Simulation summary

Formula  Symmetry  Method  dNN(Ir–O) [Å]  dNN(Ba–O) [Å]
Ba5Ir2O9  P321  r2SCAN  1.99  2.57